First-principles data

formula & space group & case & method & theoretical band-gap energy [eV] & experimental value \\
\hline
ordered Zn$_{0.25}$Cd$_{0.75}$Se & P$\bar{4}$3m & - & r2SCAN & 1.17 & - \\
Bi2Se3 & P-421c & - & DD-r²SCANH & 1.47 & Bi2Se3 (tetradymite, R-3m): band gap 0.27 eV (298 K) \\
B$_{2}$NP & P3m1 & at 4 GPa & GFN1-xTB (tight binding) & 1.33 & - \\
In$_{4}$Al$_{3}$Sb$_{4}$As$_{3}$ & R3m & on the lattice of Ga4Al3Sb4As3 & HSE06 & 0.31 & - \\
chalcopyrite copper gallium selenide & I$\bar{4}$2d & - & HSE06 & 1.36 & band gap 1.71 eV (chalcopyrite) \\
Ba4SbICl4 & Cm & - & PBEsol0+SOC & 2.79 & - \\
Ti$_{4}$S$_{5}$O & C2 & - & HSE06 & 0.00 & - \\
yttrium trialuminide (YAl$_{3}$) & R$\bar{3}$m & - & HSE06 & 0.00 & - \\
gallium niobate (GaNbO$_{4}$) & I$\bar{4}$ & - & HISS & 7.36 & - \\
BaSrAuAs & F-43m & on the lattice of BaSrAuSb & PBEsol & 0.50 & - \\
ordered Ga$_{0.8}$Al$_{0.2}$ & C2/m & - & HSE06 & 0.00 & - \\
MgZn4Se2Te3 & I-4m2 & +2.4% uniaxial strain along [001], other dimensions held & LDA & 0.83 & - \\